First-principles data

Ba-Sr-Bi compound BaSr₂Bi₂ in P3̄m1, no. 164 | DFT-PBEsol | vt (polycrystal) 1.479 km/s | Debye temperature ΘD from the average sound velocity 142.4 K
In₆P₅As in C2, no. 5 | DFT-HSE06 | volume per atom 26.1 A^3/atom
GaAl₂Li₄BSe₈ in C2, no. 5 | DFT-HSE06 | average nearest-neighbor distance around B (CN = 4) 2.084 Å | average nearest-neighbor distance around Ga (CN = 4) 2.397 Å
Cu3PS4 in Pmn21, Cr substituting for Cu (site 1 of 2), 8.33% Cr | DFT-HSE06 | calculated largest spacing between adjacent energy levels near the Fermi level 1.758 eV | calculated occupied-unoccupied gap 1.758 eV | total magnetic moment per cell 5 Bohr magnetons | maximum local spin moment 3.995 Bohr magnetons
Ag-Zn-Al compound Ag₃Zn₄Al₄ in P1̄, no. 2, neutral interstitial H atom (Hᵢ), simulation box of 33 atoms | DFT-r2SCAN | greatest distance moved by any host atom 0.242 Å
Rh-Ni-Al compound RhNi₃Al₄ in P4/mmm, no. 123 | BLYP | calculated bandgap 0.00 eV
Mo-Fe-Ir compound MoFeIr₆ in P4/mmm, no. 123 | DFT (LDA) (remark: not the ground state) | DOS within ~0.4 eV of EF 0.934 states/eV per atom | electron spin polarization in an energy window around EF -2.67 % | maximum local spin moment 2.531 Bohr magnetons
Mg-Sc-Sn compound Mg₂ScSn in P4/mmm, no. 123, neutral Sc antisite on the Sn site (ScSn), 32-atom simulation cell, with respect to the elemental phases | DFT-r2SCAN | defect formation enthalpy ΔHf 2.64 eV